r2SCAN run on cubic Sc3GeO (Pm-3m) finished: calculated band gap = 0.0 eV
DSH run on CaMg3O2S2 (C2) finished: calculated band gap = 4.6 eV